Calculated properties

Compound  Symmetry  Functional  Result
Cu<sub>2</sub>ZrS<sub>3</sub>  P2<sub>1</sub>/m, no. 11  r²SCAN+rVV10  in-plane electron mass 0.76 m₀; m<sub>e</sub>* (DOS) 1.7 m₀; effective DOS N<sub>c</sub> (T = 300 K) 5.4e+19 cm^-3; energy offset of the second conduction band from the first 0.15 eV; effective mass of holes 1.2 m₀; in-plane m<sub>h</sub>* 0.82 m₀
Hg3ZrSe2Br6  P21/c  r²SCAN+rVV10  in-plane electron mass 0.87 m₀; m<sub>e</sub>* (DOS) 1.6 m₀; effective DOS N<sub>c</sub> (T = 300 K) 5.3e+19 cm^-3; energy offset of the second conduction band from the first 0.00 eV; effective mass of holes 2.5 m₀; in-plane m<sub>h</sub>* 4.1 m₀
bismuthyl nitrate  Aem2, no. 39  r²SCAN+rVV10  in-plane electron mass 0.75 m₀; m<sub>e</sub>* (DOS) 1.8 m₀; effective DOS N<sub>c</sub> (T = 300 K) 5.9e+19 cm^-3; energy offset of the second conduction band from the first 0.51 eV; effective mass of holes 4.2 m₀; in-plane m<sub>h</sub>* 2.9 m₀
C4H2KN3O  P21/c  r²SCAN+rVV10  in-plane electron mass 6.0 m₀; m<sub>e</sub>* (DOS) 9.4 m₀; effective DOS N<sub>c</sub> (T = 300 K) 7.2e+20 cm^-3; energy offset of the second conduction band from the first 0.00 eV; effective mass of holes 35 m₀; in-plane m<sub>h</sub>* 26 m₀
Mn2VCl6  C2/m  r²SCAN+U+rVV10  in-plane electron mass 1.5 m₀; m<sub>e</sub>* (DOS) 4.9 m₀; effective DOS N<sub>c</sub> (T = 300 K) 2.8e+20 cm^-3; splitting between the lowest CB and the next like-spin CB 0.21 eV; effective mass of holes 9.1 m₀; in-plane m<sub>h</sub>* 6.1 m₀
ordered Hg<sub>0.5</sub>Cd<sub>0.5</sub>S  P2<sub>1</sub>/m, no. 11  r²SCAN+rVV10  in-plane electron mass 0.16 m₀; m<sub>e</sub>* (DOS) 0.22 m₀; effective DOS N<sub>c</sub> (T = 300 K) 2.6e+18 cm^-3; energy offset of the second conduction band from the first 1.40 eV; effective mass of holes 0.41 m₀; in-plane m<sub>h</sub>* 0.28 m₀
NaUBr<sub>6</sub>  C2/c, no. 15  r²SCAN+rVV10  in-plane electron mass 25 m₀; m<sub>e</sub>* (DOS) 20 m₀; effective DOS N<sub>c</sub> (T = 300 K) 2.3e+21 cm^-3; splitting between the lowest CB and the next like-spin CB 0.01 eV; hole density-of-states effective mass 27 m₀; N<sub>v</sub> at 300 K 3.5e+21 cm^-3
ScInCl<sub>6</sub>  C2, no. 5  r²SCAN+rVV10  in-plane electron mass 2.1 m₀; m<sub>e</sub>* (DOS) 4.6 m₀; effective DOS N<sub>c</sub> (T = 300 K) 2.5e+20 cm^-3; energy offset of the second conduction band from the first 0.48 eV; effective mass of holes 2.9 m₀; in-plane m<sub>h</sub>* 5.4 m₀